DFT results

## bare WO3(001) slab of the monoclinic polymorph, reaction MeOH → OMe* + H* (dissociative adsorption), 1.08 nm² cell
r2SCAN+rVV10 results
remark: the saddle may be that of another motion
net Bader charge of the reacting W atom at the saddle point: 3.19 e
net Bader charge of the reacting H atom at the saddle point: 0.63 e